DFT results

When Ba₂S₃ (space group I4₁md, no. 109) is calculated with r²SCAN+rVV10, the orbital radius of a hydrogen-like donor is 4.2 Å and the static permittivity that screens a point charge is 12.7.